Computed values

C54 TiSi2 in Fddd, neutral Ti vacancy, 36-atom cell by PBEsol -> mean outward shift of the defect site's first shell of neighbours -0.041 Å, largest shift of a host atom 0.129 Å
MgZn$_{3}$O$_{4}$ in P3m1, neutral Zn vacancy defect (v$_{Zn}$) (site 2 of 3), 32-atom supercell by PBEsol -> mean outward shift of the defect site's first shell of neighbours 0.187 Å, largest shift of a host atom 0.345 Å
ZrTe$_{2}$ (zirconium ditelluride) in P$\bar{3}$m1, neutral Te vacancy defect (v$_{Te}$), 27-atom supercell by PBE+D3(BJ) -> mean outward shift of the defect site's first shell of neighbours 0.262 Å, largest shift of a host atom 0.266 Å
rock-salt barium sulfide, neutral S vacancy defect (v$_{S}$), 32-atom supercell by r2SCAN -> mean outward shift of the defect site's first shell of neighbours 0.077 Å, largest shift of a host atom 0.077 Å
Zn$_{2}$PBr in R3m, neutral P antisite on the Br site (P$_{Br}$), 28-atom supercell by PBEsol -> mean outward shift of the defect site's first shell of neighbours -0.426 Å, largest shift of a host atom 0.630 Å
Ge$_{4}$SiC in P3m1, neutral Si antisite on the Ge site (Si$_{Ge}$) (site 3 of 4), 24-atom supercell by PBE -> mean outward shift of the defect site's first shell of neighbours -0.040 Å, largest shift of a host atom 0.048 Å
La$_{3}$Al$_{3}$N$_{2}$O$_{6}$ in Cm, neutral Al vacancy defect (v$_{Al}$) (4-fold site), 28-atom supercell by PBEsol -> mean outward shift of the defect site's first shell of neighbours 0.431 Å, largest shift of a host atom 0.840 Å
Ba2CaPbNb4O12 in Fmmm, neutral Nb vacancy, 40-atom cell by r2SCAN -> mean outward shift of the defect site's first shell of neighbours 0.140 Å, largest shift of a host atom 0.537 Å
Pd3In2PCl in R3m, neutral In-on-Cl antisite, 28-atom cell by PBEsol -> mean outward shift of the defect site's first shell of neighbours -0.101 Å, largest shift of a host atom 0.225 Å
W$_{4}$GeSi$_{7}$ in Amm2, neutral Si vacancy defect (v$_{Si}$) (site 4 of 5), 24-atom supercell by r2SCAN -> mean outward shift of the defect site's first shell of neighbours -0.030 Å, largest shift of a host atom 0.132 Å
BiSbTe3 in C2/m, neutral Te-on-Sb antisite, 30-atom cell by PBE+D3(BJ) -> mean outward shift of the defect site's first shell of neighbours 0.026 Å, largest shift of a host atom 0.107 Å
Pt (platinum) in R$\bar{3}$m, neutral Pt vacancy (v$_{Pt}$), 27-atom supercell at +2.4% (111) epitaxial strain by LDA -> mean outward shift of the defect site's first shell of neighbours -0.061 Å, largest shift of a host atom 0.066 Å